{"compound": "Ti on Mo's site beside a vacancy of Te in free-standing monolayer 2H-MoTe2", "method": "dielectric-dependent range-separated hybrid r2SCAN", "maximum stable charge state [e]": 1, "lower end of the range of stable charges [e]": -2}
{"compound": "ordered In₀.₇₅Al₀.₂₅As", "space_group": "No. 215", "system": "Cᵢ defect, chemically ordered alloy", "method": "DFT-HSE06", "remark": "a charge may not be stable; a lower state may be missing; this method missed its lab check", "most positive stable charge state [e]": 2}
{"compound": "rutile TiO2", "space_group": "P42/mnm", "system": "Si on Ti's site", "method": "DD-RSH-CAM", "most positive stable charge state [e]": 2, "lowest stable net charge [e]": 0.00}
{"compound": "ferroelectric LiNbO3", "space_group": "R3c", "system": "C on O's site", "method": "r2SCAN with HSE06 band edges", "remark": "a further charge may be stable", "most positive stable charge state [e]": 4, "lowest stable net charge [e]": -2}